Computed values

Task: estimate the r2SCAN+rVV10 result for SnK$_4$Te$_2$Se$_2$ (No. 62).
Answer: rms displacement of Te along the a axis at 298 K 0.182 Å, rms vibrational amplitude of Te in the b direction at 298 K 0.152 Å, rms thermal displacement of Te atoms parallel to c at 298 K 0.164 Å, rms displacement of Se along the a axis at 298 K 0.161 Å, rms vibrational amplitude of Se in the b direction at 298 K 0.134 Å and rms thermal displacement of Se atoms parallel to c at 298 K 0.158 Å

Task: estimate the r²SCAN result for TaScP (No. 62).
Answer: rms displacement of Sc along the a axis at 298 K 0.065 Å, rms vibrational amplitude of Sc in the b direction at 298 K 0.063 Å, rms thermal displacement of Sc atoms parallel to c at 298 K 0.067 Å, rms displacement of Ta along the a axis at 298 K 0.052 Å, rms vibrational amplitude of Ta in the b direction at 298 K 0.054 Å and rms thermal displacement of Ta atoms parallel to c at 298 K 0.049 Å

Q: What does r2SCAN+rVV10 give for Cs3ZnBr5 (I4/mcm)?
A: The rms thermal displacement of Cs atoms parallel to c at 298 K is 0.179 Å, the r.m.s. amplitude of thermal vibration of Cs transverse to the c-axis at T = 298 K is 0.170 Å, the rms thermal displacement of Zn atoms parallel to c at 298 K is 0.141 Å, the r.m.s. amplitude of thermal vibration of Zn transverse to the c-axis at T = 298 K is 0.164 Å, the rms thermal displacement of Br atoms parallel to c at 298 K is 0.177 Å and the r.m.s. amplitude of thermal vibration of Br transverse to the c-axis at T = 298 K is 0.183 Å.

Q: What does r2SCAN+rVV10 give for BeCdTe$_2$ (No. 26)?
A: The rms displacement of Te along the a axis at 298 K is 0.111 Å, the rms vibrational amplitude of Te in the b direction at 298 K is 0.108 Å and the rms thermal displacement of Te atoms parallel to c at 298 K is 0.102 Å.

Q: What does r²SCAN give for CuY$_2$B$_4$O$_{10}$ (No. 14)?
A: The rms displacement of B along the a axis at 298 K is 0.059 Å, the rms vibrational amplitude of B in the b direction at 298 K is 0.063 Å, the rms thermal displacement of B atoms parallel to c at 298 K is 0.058 Å, the rms displacement of O along the a axis at 298 K is 0.064 Å, the rms vibrational amplitude of O in the b direction at 298 K is 0.069 Å and the rms thermal displacement of O atoms parallel to c at 298 K is 0.064 Å.

Q: What does r2SCAN+rVV10 give for MnCsAs (No. 129)?
A: The rms thermal displacement of Cs atoms parallel to c at 298 K is 0.123 Å, the r.m.s. amplitude of thermal vibration of Cs transverse to the c-axis at T = 298 K is 0.130 Å, the rms thermal displacement of Mn atoms parallel to c at 298 K is 0.113 Å, the r.m.s. amplitude of thermal vibration of Mn transverse to the c-axis at T = 298 K is 0.099 Å, the rms thermal displacement of As atoms parallel to c at 298 K is 0.115 Å and the r.m.s. amplitude of thermal vibration of As transverse to the c-axis at T = 298 K is 0.095 Å.

Task: estimate the r2SCAN+U result for TiIn$_2$MnO$_6$ (No. 146).
Answer: rms thermal displacement of O atoms parallel to c at 298 K 0.083 Å and r.m.s. amplitude of thermal vibration of O transverse to the c-axis at T = 298 K 0.075 Å

Task: estimate the r²SCAN result for Ti$_3$C$_2$N (No. 71).
Answer: rms displacement of Ti along the a axis at 298 K 0.052 Å, rms vibrational amplitude of Ti in the b direction at 298 K 0.053 Å, rms thermal displacement of Ti atoms parallel to c at 298 K 0.051 Å, rms displacement of C along the a axis at 298 K 0.056 Å, rms vibrational amplitude of C in the b direction at 298 K 0.056 Å and rms thermal displacement of C atoms parallel to c at 298 K 0.056 Å